Calculations on Sr2AgGe3 [Fmmm] with DFT-r2SCAN yield a shear modulus of 39 GPa and a Young's modulus of 94 GPa.